Formula	Space group	Theory	NN Li–F separation [Å]	NN Pu–F separation [Å]
LiPu4F10	No. 2	r2SCAN meta-GGA	2.04	2.40